First-principles data

Sr2CrNpO6 (space group P-1) was studied in r2SCAN+U, where its formation energy equals -3.09 eV/atom. Within r2SCAN, Cs2AcU3O12 (space group R-3m) is found to have a formation energy of -3.07 eV/atom. Within r2SCAN+rVV10, Sc4Bi3Se (space group Cmmm) is found to have a formation energy of -1.07 eV/atom. CuFe(PO4)2 (space group R3) was studied in r2SCAN+U, where its formation energy equals -1.89 eV/atom. Within r2SCAN+rVV10, C4H6HgN8 (space group I41/a) is found to have a formation energy of 0.13 eV/atom. MgICl (space group P21/m) was studied in r2SCAN+rVV10, where its formation energy equals -1.70 eV/atom. Within r2SCAN+rVV10, NdOI (space group P4/nmm) is found to have a formation energy of -2.99 eV/atom. Within r2SCAN+rVV10, Pa2O2Se2S (space group R-3m) is found to have a formation energy of -2.54 eV/atom. Within r2SCAN, ZrCrGe2 (space group Pbam) is found to have a formation energy of -0.48 eV/atom. Cs2KRhI6 (space group Fm-3m) was studied in r2SCAN+rVV10, where its formation energy equals -1.15 eV/atom. Within r2SCAN, Cs2W(O2)4 (space group P21/c) is found to have a formation energy of -1.25 eV/atom. Within r2SCAN+U+rVV10, C3H4FeO5 (space group Pc) is found to have a formation energy of -0.96 eV/atom. Within r2SCAN+U, Na2LiUCl6 (space group R3) is found to have a formation energy of -2.12 eV/atom. orthorhombic CaBi4Ti4O15 was studied in r2SCAN, where its formation energy equals -2.54 eV/atom. Within r2SCAN+rVV10, IrSCl (space group P3m1) is found to have a formation energy of -0.58 eV/atom. Within r2SCAN, Ca2MnS3 (space group Pnma) is found to have a formation energy of -1.92 eV/atom. Within r2SCAN, NiPt6Ga (space group P4/mmm) is found to have a formation energy of -0.25 eV/atom. Within r2SCAN+rVV10, Cu2RuO5 (space group P4mm) is found to have a formation energy of -0.72 eV/atom. K6SbO5Br (space group F-43m) was studied in r2SCAN+rVV10, where its formation energy equals -1.65 eV/atom. Sc2HfRh (space group Cmcm) was studied in r2SCAN, where its formation energy equals -0.48 eV/atom. K2TlCu2Cl6 (space group C2/m) was studied in r2SCAN+U+rVV10, where its formation energy equals -1.28 eV/atom. V3MnGa2C2 (space group P3m1) was studied in r2SCAN, where its formation energy equals -0.48 eV/atom. Au7Ga3Sn (space group C2/m) was studied in r2SCAN, where its formation energy equals -0.04 eV/atom. Within r2SCAN, AgZn2F6 (space group P42/mnm) is found to have a formation energy of -2.13 eV/atom.